formula; system; theory; remark; result
CF₃C(O)CC(CF₃)O_ads on rhodium (211); -; rev-vdW-DF2; this method missed its lab check; formation energy (against H2O(g), CH4(g), HF(g) and H2(g)) 8.87 eV
Se vacancy near the interface of amorphous HfO2 on monolayer WSe2; 1.6 Å into the monolayer WSe2 from interface 1, at a site bonded to 3 W, Fermi level at the VBM of monolayer WSe2, against trigonal Se; HSE06+D3(BJ); "one site in one model; not checked against measurements"; "formation energy (charge 0) 3.78 eV; formation energy (charge -1) 4.91 eV; formation energy (charge -2) 6.57 eV"